Computed values

| compound | symmetry | system | method | remark | result |
|---|---|---|---|---|---|
| tetragonal Fe4VTi3Sb4 | I-42m | - | DFT (r2SCAN) | - | bulk modulus 97 GPa |
| InRuO3 | P63 | - | DFT (r2SCAN) | - | volume 12 Å³/atom |
| β-NaFeO2-type MgSiN2 | - | - | the RPA on formation and cohesion (on r²SCAN's orbitals) | - | formation energy by the RPA -1.32 eV per atom; cohesive energy by the RPA 5.17 eV per atom |
| tetragonal Th4NiN4 | I4/mmm | (114) face, NM calculation | DFT (r2SCAN) | - | surface energy 1.6 J/m2 |
| tetragonal SrSeS2 | P-421m | (101) face | r²SCAN+rVV10 | - | surface energy 0.6 J/m2 |
| hexagonal RhScP | P-62m | - | DFT (r2SCAN) | - | volume 15 Å³/atom |
| orthorhombic CoMn3ZrSc | Cmc21 | - | DFT (r2SCAN) | - | volume 16 Å³/atom |
| orthorhombic SnFe4Y2Ge3 | Amm2 | - | DFT (r2SCAN) | - | shear modulus 47 GPa; Young's modulus 122 GPa |
| CaIn2TiO6 | Ibca | - | DFT (r2SCAN) | - | energy of formation -2.5 eV/atom |
| orthorhombic V2SiO4 | Pnma | double counting: following, bands: r2scan, kelvin: 600 | r²SCAN+DMFT at 600 K, paramagnetic | - | gap of the paramagnet by DMFT 3.5 eV; paramagnet's largest lasting local moment along one axis by DMFT 2.95 μB; largest instantaneous local moment along one axis by DMFT 3.01 μB |
| tetragonal Ca4As2Te | I-42d | - | G0W0 with spin-orbit coupling | - | calculated band gap 2.7 eV |
| hexagonal Ge2Sb2Te5 | P-3m1 | start: HSE06 | G0W0 from HSE06 with spin-orbit coupling | - | margin of the class by G0W0 0.19 eV; inversion energy by G0W0 (negative if inverted) -0.19 eV |
| trigonal ZrNi3O5 | P3 | - | r²SCAN+U | - | energy of formation -2.0 eV/atom |
| MnAuF3 | P1 | - | r²SCAN+U | the magnetic order is undecided | net moment 0.7 μB/atom |
| tetragonal CrGe2 | I4/mcm | (101) face | DFT (r2SCAN) | - | work function 4.4 eV |
| tetragonal Sn2Ru4TaLu | P4/mmm | (113) face | DFT (r2SCAN) | - | surface energy 2.2 J/m2 |